Relaxed structures from a DFT study of the reaction H2S → SH* + H* (dissociative adsorption) on bare GaN(10-10)

They can include metastable forms and reference structures, such as a clean host or a free molecule. Learned potentials proposed many of the starting structures, and made any amorphous part.

A slab (Ga48H2N48S), relaxed in r2SCAN+rVV10 with the first 48 atoms held:
99
Lattice="10.8451 0 0 -4.9375 9.0948 0 0 0 25" pbc="T T F"
N 8.517 0.959 6
N 0.464 2.475 6
N 3.256 3.991 6
N 6.048 5.507 6
N -2.005 7.022 6
N 0.787 8.538 6
Ga 1.319 0.9 6.248
Ga 4.111 2.416 6.248
Ga 6.903 3.932 6.249
Ga -1.15 5.448 6.248
Ga 1.642 6.963 6.248
Ga 4.434 8.479 6.248
Ga 6.825 0.746 6.797
Ga -1.228 2.262 6.797
Ga 1.564 3.777 6.797
Ga 4.356 5.293 6.797
Ga -3.697 6.809 6.797
Ga -0.904 8.325 6.797
N 3.105 0.939 6.881
N 5.897 2.455 6.882
N -2.155 3.97 6.882
N 0.637 5.486 6.881
N 3.429 7.002 6.881
N -4.624 8.518 6.881
N 7.118 0.207 8.729
N -0.935 1.723 8.729
N 1.857 3.238 8.729
N 4.649 4.754 8.729
N -3.404 6.27 8.729
N -0.612 7.786 8.729
Ga -0.011 0.02 8.779
Ga 2.781 1.536 8.779
Ga 5.574 3.052 8.779
Ga -2.48 4.567 8.779
Ga 0.313 6.083 8.779
Ga 3.105 7.599 8.779
N 1.699 0.199 9.649
Ga 8.215 1.515 9.622
N 4.491 1.715 9.649
Ga 0.163 3.03 9.622
N 7.283 3.232 9.65
Ga 2.955 4.546 9.622
N -0.77 4.747 9.649
Ga 5.747 6.062 9.622
N 2.023 6.262 9.649
Ga -2.306 7.577 9.622
N 4.815 7.778 9.649
Ga 0.486 9.093 9.622
Ga 1.398 0.756 11.51
N 8.511 0.958 11.482
Ga 4.191 2.272 11.509
N 0.465 2.471 11.478
Ga 6.981 3.786 11.513
N 3.258 3.989 11.478
Ga -1.076 5.308 11.505
N 6.05 5.503 11.478
Ga 1.72 6.825 11.504
N -2.001 7.025 11.478
Ga 4.509 8.34 11.509
N 0.79 8.536 11.476
Ga 9.598 2.293 12.345
Ga 1.549 3.805 12.343
Ga 4.34 5.324 12.345
Ga -3.713 6.843 12.341
Ga 6.797 0.773 12.366
N 3.09 0.968 12.401
N 5.883 2.481 12.402
N -2.166 3.998 12.406
N 0.625 5.508 12.392
N 3.413 7.026 12.402
Ga -0.914 8.365 12.358
N 6.204 8.544 12.403
N 7.121 0.185 14.24
N -0.92 1.703 14.243
N 1.87 3.218 14.243
N 4.66 4.728 14.243
N 7.45 6.244 14.237
N -0.598 7.767 14.227
Ga 2.817 1.507 14.335
Ga 5.579 3.004 14.337
Ga -2.464 4.539 14.338
Ga 0.323 6.059 14.298
Ga 3.118 7.582 14.324
Ga -4.931 9.089 14.336
Ga -2.384 7.726 14.844
Ga 8.13 1.657 14.859
Ga 0.081 3.185 14.866
Ga 2.873 4.698 14.865
Ga 5.662 6.212 14.864
Ga 5.361 0.101 15.025
N 1.703 0.203 15.133
N 7.28 3.234 15.132
N -0.767 4.766 15.147
N 2.012 6.273 15.142
N 4.809 7.786 15.136
N 4.491 1.714 15.153
H 0.411 7.012 17.066
S 0.902 8.242 17.309
H -0.225 8.719 17.875

A slab (Ga48H2N48S), relaxed in r2SCAN+rVV10 with the first 48 atoms held:
99
Lattice="10.8451 0 0 -4.9375 9.0948 0 0 0 25" pbc="T T F"
N 8.517 0.959 6
N 0.464 2.475 6
N 3.256 3.991 6
N 6.048 5.507 6
N -2.005 7.022 6
N 0.787 8.538 6
Ga 1.319 0.9 6.248
Ga 4.111 2.416 6.248
Ga 6.903 3.932 6.249
Ga -1.15 5.448 6.248
Ga 1.642 6.964 6.248
Ga 4.434 8.479 6.248
Ga 6.825 0.746 6.797
Ga -1.228 2.262 6.797
Ga 1.564 3.777 6.797
Ga 4.356 5.293 6.797
Ga -3.697 6.809 6.797
Ga -0.904 8.325 6.797
N 3.105 0.939 6.881
N 5.898 2.455 6.882
N -2.156 3.97 6.882
N 0.637 5.486 6.881
N 3.429 7.002 6.882
N -4.624 8.518 6.882
N 7.118 0.207 8.729
N -0.935 1.723 8.729
N 1.857 3.238 8.729
N 4.649 4.754 8.729
N -3.404 6.27 8.729
N -0.612 7.786 8.729
Ga -0.011 0.02 8.779
Ga 2.781 1.536 8.779
Ga 5.574 3.052 8.779
Ga -2.48 4.567 8.779
Ga 0.313 6.083 8.779
Ga 3.105 7.599 8.779
N 1.699 0.199 9.649
Ga 8.215 1.515 9.622
N 4.491 1.715 9.649
Ga 0.162 3.03 9.622
N 7.283 3.232 9.65
Ga 2.955 4.546 9.622
N -0.77 4.747 9.649
Ga 5.746 6.062 9.622
N 2.023 6.262 9.649
Ga -2.306 7.578 9.622
N 4.815 7.778 9.649
Ga 0.486 9.093 9.622
Ga 1.395 0.751 11.508
N 8.507 0.953 11.48
Ga 4.191 2.267 11.506
N 0.457 2.468 11.48
Ga 6.987 3.786 11.509
N 3.256 3.988 11.479
Ga -1.076 5.311 11.506
N 6.057 5.508 11.479
Ga 1.712 6.834 11.495
N -1.992 7.03 11.485
Ga 4.508 8.343 11.506
N 0.787 8.538 11.472
Ga 1.542 3.801 12.332
Ga 4.349 5.322 12.331
Ga -3.702 6.847 12.35
Ga 6.788 0.771 12.38
N 3.086 0.965 12.386
Ga 9.588 2.285 12.353
N 5.884 2.485 12.386
N -2.162 3.999 12.402
N 0.637 5.516 12.41
N 3.404 7.014 12.409
Ga -0.901 8.372 12.387
N 6.2 8.54 12.404
N 7.105 0.185 14.228
N 1.857 3.199 14.23
N 4.68 4.732 14.229
N -3.381 6.247 14.247
Ga 2.825 1.479 14.315
N 9.915 1.691 14.252
Ga 5.595 2.983 14.318
Ga 8.378 4.53 14.339
Ga 0.258 6.071 14.281
Ga 3.148 7.636 14.276
N -0.579 7.794 14.251
Ga -4.927 9.086 14.342
Ga 2.936 4.58 14.847
Ga 8.117 1.634 14.897
Ga 0.07 3.165 14.87
Ga 5.684 6.21 14.869
Ga -2.358 7.724 14.883
N 1.702 0.197 15.123
N 4.475 1.739 15.117
N 7.283 3.228 15.121
N -0.762 4.751 15.135
N 2.045 6.221 15.112
N 4.807 7.772 15.135
Ga 5.383 0.113 15.234
H 1.885 6.462 16.093
S 1.084 8.512 17.29
H 5.057 0.1 17.926

A slab (Ga48H2N48S), relaxed in r2SCAN+rVV10 with the first 48 atoms held:
99
Lattice="10.8451 0 0 -4.9375 9.0948 0 0 0 25" pbc="T T F"
N 8.517 0.959 6
N 0.464 2.475 6
N 3.256 3.991 6
N 6.048 5.507 6
N -2.005 7.022 6
N 0.787 8.538 6
Ga 1.319 0.9 6.248
Ga 4.111 2.416 6.248
Ga 6.903 3.932 6.249
Ga -1.15 5.448 6.248
Ga 1.642 6.963 6.248
Ga 4.434 8.479 6.248
Ga 6.825 0.746 6.797
Ga -1.228 2.262 6.797
Ga 1.564 3.777 6.797
Ga 4.356 5.293 6.797
Ga -3.697 6.809 6.797
Ga -0.904 8.325 6.797
N 3.105 0.939 6.881
N 5.897 2.455 6.882
N -2.155 3.97 6.882
N 0.637 5.486 6.881
N 3.429 7.002 6.881
N -4.624 8.518 6.881
N 7.118 0.207 8.729
N -0.935 1.723 8.729
N 1.857 3.238 8.729
N 4.649 4.754 8.729
N -3.404 6.27 8.729
N -0.612 7.786 8.729
Ga -0.011 0.02 8.779
Ga 2.781 1.536 8.779
Ga 5.574 3.052 8.779
Ga -2.48 4.567 8.779
Ga 0.313 6.083 8.779
Ga 3.105 7.599 8.779
N 1.699 0.199 9.649
Ga 8.215 1.515 9.622
N 4.491 1.715 9.649
Ga 0.163 3.03 9.622
N 7.283 3.232 9.65
Ga 2.955 4.546 9.622
N -0.77 4.747 9.649
Ga 5.747 6.062 9.622
N 2.023 6.262 9.649
Ga -2.306 7.577 9.622
N 4.815 7.778 9.649
Ga 0.486 9.093 9.622
Ga 1.397 0.753 11.506
N 8.509 0.959 11.481
Ga 4.186 2.278 11.493
N 0.464 2.469 11.483
Ga 6.984 3.787 11.506
N 3.256 3.992 11.481
Ga -1.079 5.309 11.509
N 6.053 5.504 11.482
Ga 1.718 6.824 11.506
N -2.001 7.029 11.481
Ga 4.512 8.344 11.508
N 0.789 8.535 11.469
Ga 1.538 3.816 12.339
Ga 4.338 5.337 12.339
Ga 6.798 0.755 12.375
N 3.105 0.967 12.397
Ga 9.593 2.289 12.354
N 5.874 2.47 12.397
N 8.672 3.995 12.404
N 0.619 5.514 12.397
Ga -3.706 6.845 12.354
N 3.415 7.032 12.397
Ga -0.897 8.352 12.376
N -4.635 8.546 12.404
N 7.101 0.192 14.231
N 1.874 3.206 14.24
N 4.667 4.723 14.24
N -0.59 7.792 14.231
Ga 2.764 1.481 14.265
N 9.919 1.696 14.253
Ga 5.629 3.036 14.265
Ga 8.38 4.535 14.342
Ga 0.31 6.073 14.325
N -3.387 6.247 14.253
Ga 3.114 7.595 14.325
Ga -4.929 9.085 14.342
Ga 2.87 4.702 14.836
Ga 8.126 1.633 14.891
Ga 0.08 3.176 14.873
Ga 5.669 6.21 14.873
Ga -2.357 7.718 14.891
N 1.709 0.2 15.133
N 4.497 1.705 15.102
N 7.277 3.224 15.133
N -0.768 4.751 15.124
N 2.021 6.266 15.105
N 4.81 7.78 15.123
Ga 0.493 9.081 15.225
H 4.347 1.981 16.073
H 1.38 7.452 17.053
S 0.755 8.605 17.379

A slab (Ga48H2N48S), relaxed in r2SCAN+rVV10 with the first 48 atoms held:
99
Lattice="10.8451 0 0 -4.9375 9.0948 0 0 0 25" pbc="T T F"
N 8.517 0.959 6
N 0.464 2.475 6
N 3.256 3.991 6
N 6.048 5.507 6
N -2.005 7.022 6
N 0.787 8.538 6
Ga 1.319 0.9 6.248
Ga 4.111 2.416 6.248
Ga 6.903 3.932 6.249
Ga -1.15 5.448 6.248
Ga 1.642 6.963 6.248
Ga 4.434 8.479 6.248
Ga 6.825 0.746 6.797
Ga -1.228 2.262 6.797
Ga 1.564 3.777 6.797
Ga 4.356 5.293 6.797
Ga -3.697 6.809 6.797
Ga -0.904 8.325 6.797
N 3.105 0.939 6.881
N 5.897 2.455 6.882
N -2.155 3.97 6.882
N 0.637 5.486 6.881
N 3.429 7.002 6.881
N -4.624 8.518 6.881
N 7.118 0.207 8.729
N -0.935 1.723 8.729
N 1.857 3.238 8.729
N 4.649 4.754 8.729
N -3.404 6.27 8.729
N -0.612 7.786 8.729
Ga -0.011 0.02 8.779
Ga 2.781 1.536 8.779
Ga 5.574 3.052 8.779
Ga -2.48 4.567 8.779
Ga 0.313 6.083 8.779
Ga 3.105 7.599 8.779
N 1.699 0.199 9.649
Ga 8.215 1.515 9.622
N 4.491 1.715 9.649
Ga 0.163 3.03 9.622
N 7.283 3.232 9.65
Ga 2.955 4.546 9.622
N -0.77 4.747 9.649
Ga 5.747 6.062 9.622
N 2.023 6.262 9.649
Ga -2.306 7.577 9.622
N 4.815 7.778 9.649
Ga 0.486 9.093 9.622
Ga 1.389 0.771 11.495
N 8.53 0.967 11.485
Ga 4.185 2.279 11.506
N 0.464 2.474 11.472
Ga 6.979 3.782 11.508
N 3.246 3.985 11.48
Ga -1.069 5.299 11.507
N 6.041 5.5 11.481
Ga 1.726 6.818 11.508
N -2.005 7.02 11.479
Ga 4.509 8.343 11.506
N 0.797 8.54 11.479
Ga 6.82 0.784 12.35
Ga 7.127 6.832 12.332
Ga -0.912 8.353 12.33
N 3.081 0.951 12.408
Ga -1.224 2.309 12.388
N 5.877 2.476 12.404
Ga 1.527 3.803 12.38
N 8.671 3.996 12.386
Ga 4.327 5.317 12.353
N 0.624 5.517 12.386
N 3.422 7.031 12.402
N -4.623 8.548 12.41
N 7.141 0.183 14.247
N 1.846 3.217 14.228
N 7.441 6.23 14.23
N -0.58 7.764 14.228
Ga 10.781 0.007 14.281
Ga 2.824 1.571 14.275
N -0.902 1.732 14.253
Ga 5.595 3.023 14.342
Ga -2.436 4.511 14.315
N 4.654 4.723 14.252
Ga 0.334 6.014 14.319
Ga 3.117 7.562 14.338
Ga -2.325 7.611 14.847
Ga 5.36 0.147 14.869
Ga 8.163 1.661 14.882
Ga 2.857 4.666 14.898
Ga 5.655 6.197 14.87
N 1.722 0.156 15.11
N 4.484 1.709 15.135
N 7.286 3.228 15.124
N -0.786 4.77 15.117
N 2.022 6.26 15.121
N 4.822 7.783 15.135
Ga 0.123 3.146 15.234
H 1.558 0.406 16.089
S 0.784 2.456 17.288
H -0.241 3.041 17.927

A slab (Ga48H2N48S), relaxed in r2SCAN+rVV10 with the first 48 atoms held:
99
Lattice="10.8451 0 0 -4.9375 9.0948 0 0 0 25" pbc="T T F"
N 8.517 0.959 6
N 0.464 2.475 6
N 3.256 3.991 6
N 6.048 5.507 6
N -2.005 7.022 6
N 0.787 8.538 6
Ga 1.319 0.9 6.248
Ga 4.111 2.416 6.248
Ga 6.903 3.932 6.249
Ga -1.15 5.448 6.248
Ga 1.642 6.963 6.248
Ga 4.434 8.479 6.248
Ga 6.825 0.746 6.797
Ga -1.228 2.262 6.797
Ga 1.564 3.777 6.797
Ga 4.356 5.293 6.797
Ga -3.697 6.809 6.797
Ga -0.904 8.325 6.797
N 3.105 0.939 6.881
N 5.897 2.455 6.882
N -2.155 3.97 6.882
N 0.637 5.486 6.881
N 3.429 7.002 6.881
N -4.624 8.518 6.881
N 7.118 0.207 8.729
N -0.935 1.723 8.729
N 1.857 3.238 8.729
N 4.649 4.754 8.729
N -3.404 6.27 8.729
N -0.612 7.786 8.729
Ga -0.011 0.02 8.779
Ga 2.781 1.536 8.779
Ga 5.574 3.052 8.779
Ga -2.48 4.567 8.779
Ga 0.313 6.083 8.779
Ga 3.105 7.599 8.779
N 1.699 0.199 9.649
Ga 8.215 1.515 9.622
N 4.491 1.715 9.649
Ga 0.163 3.03 9.622
N 7.283 3.232 9.65
Ga 2.955 4.546 9.622
N -0.77 4.747 9.649
Ga 5.747 6.062 9.622
N 2.023 6.262 9.649
Ga -2.306 7.577 9.622
N 4.815 7.778 9.649
Ga 0.486 9.093 9.622
Ga 1.389 0.771 11.495
N 8.527 0.964 11.48
Ga 4.185 2.279 11.507
N 0.464 2.474 11.472
Ga 6.98 3.782 11.509
N 3.243 3.984 11.485
Ga -1.069 5.299 11.506
N 6.042 5.5 11.479
Ga 1.726 6.818 11.508
N -2.003 7.021 11.479
Ga 4.509 8.343 11.506
N 0.796 8.54 11.48
Ga 4.327 5.318 12.35
Ga 7.129 6.831 12.331
Ga -0.912 8.356 12.332
Ga 6.821 0.783 12.353
N 3.08 0.954 12.41
Ga -1.229 2.307 12.381
N 5.877 2.476 12.402
Ga 1.523 3.801 12.387
N 8.671 3.998 12.386
N 0.625 5.516 12.386
N 3.422 7.031 12.404
N -4.621 8.545 12.408
N -0.911 1.721 14.229
N 4.656 4.722 14.247
N 7.443 6.232 14.229
N -0.579 7.764 14.23
Ga 10.781 0.004 14.276
N 7.141 0.185 14.252
Ga 2.821 1.575 14.281
Ga 5.598 3.021 14.339
N 1.831 3.215 14.251
Ga -2.433 4.512 14.319
Ga 0.336 6.015 14.315
Ga 3.117 7.565 14.342
Ga -2.324 7.612 14.848
Ga 5.36 0.15 14.87
Ga 8.167 1.662 14.897
Ga 2.86 4.669 14.882
Ga 5.657 6.196 14.869
N 1.723 0.158 15.111
N 4.484 1.712 15.134
N 7.286 3.23 15.12
N -0.78 4.773 15.117
N 2.023 6.259 15.123
N 4.824 7.781 15.135
Ga 0.088 3.126 15.235
H 1.605 0.429 16.09
S 0.319 2.207 17.29
H 0.343 3.391 17.923

A slab (Ga48H2N48S), relaxed in r2SCAN+rVV10 with the first 48 atoms held:
99
Lattice="10.8451 0 0 -4.9375 9.0948 0 0 0 25" pbc="T T F"
N 8.517 0.959 6
N 0.464 2.475 6
N 3.256 3.991 6
N 6.048 5.507 6
N -2.005 7.022 6
N 0.787 8.538 6
Ga 1.319 0.9 6.248
Ga 4.111 2.416 6.248
Ga 6.903 3.932 6.249
Ga -1.15 5.448 6.248
Ga 1.642 6.964 6.248
Ga 4.434 8.479 6.248
Ga 6.825 0.746 6.797
Ga -1.228 2.262 6.797
Ga 1.564 3.777 6.797
Ga 4.356 5.293 6.797
Ga -3.697 6.809 6.797
Ga -0.904 8.325 6.797
N 3.105 0.939 6.881
N 5.898 2.455 6.882
N -2.156 3.97 6.882
N 0.637 5.486 6.881
N 3.429 7.002 6.882
N -4.624 8.518 6.882
N 7.118 0.207 8.729
N -0.935 1.723 8.729
N 1.857 3.238 8.729
N 4.649 4.754 8.729
N -3.404 6.27 8.729
N -0.612 7.786 8.729
Ga -0.011 0.02 8.779
Ga 2.781 1.536 8.779
Ga 5.574 3.052 8.779
Ga -2.48 4.567 8.779
Ga 0.313 6.083 8.779
Ga 3.105 7.599 8.779
N 1.699 0.199 9.649
Ga 8.215 1.515 9.622
N 4.491 1.715 9.649
Ga 0.162 3.03 9.622
N 7.283 3.232 9.65
Ga 2.955 4.546 9.622
N -0.77 4.747 9.649
Ga 5.746 6.062 9.622
N 2.023 6.262 9.649
Ga -2.306 7.578 9.622
N 4.815 7.778 9.649
Ga 0.486 9.093 9.622
Ga 1.393 0.764 11.506
N 8.517 0.959 11.472
Ga 4.187 2.266 11.508
N 0.454 2.469 11.48
Ga 6.983 3.783 11.507
N 3.249 3.984 11.48
Ga -1.066 5.302 11.508
N 6.048 5.504 11.479
Ga 1.716 6.827 11.506
N -1.996 7.024 11.479
Ga 4.504 8.35 11.495
N 0.8 8.546 11.485
Ga 4.334 5.316 12.332
Ga -3.704 6.838 12.33
Ga -0.91 8.363 12.35
Ga 6.829 0.793 12.387
N 3.084 0.961 12.404
Ga 9.58 2.287 12.38
N 5.878 2.481 12.386
Ga 1.535 3.801 12.353
N -2.168 4.001 12.386
N 0.63 5.515 12.402
N 3.429 7.032 12.41
N 6.196 8.53 12.408
N 9.898 1.701 14.229
N 4.649 4.715 14.23
N -3.373 6.248 14.228
N -0.589 7.762 14.247
Ga 0.032 0.056 14.276
N 7.151 0.216 14.252
Ga 2.803 1.507 14.342
Ga 5.617 2.995 14.315
N 1.862 3.207 14.252
Ga 8.387 4.499 14.318
Ga 0.324 6.046 14.338
Ga 3.05 7.587 14.281
Ga 5.728 6.095 14.847
Ga 5.372 0.145 14.882
Ga 0.065 3.151 14.897
Ga 2.862 4.681 14.87
Ga -2.37 7.726 14.869
N 1.692 0.193 15.135
N 4.494 1.712 15.124
N 7.267 3.254 15.117
N -0.77 4.744 15.12
N 2.03 6.267 15.134
N 4.837 7.736 15.111
Ga 8.175 1.629 15.235
H 4.674 7.982 16.09
S 8.828 0.936 17.288
H 7.827 1.561 17.928
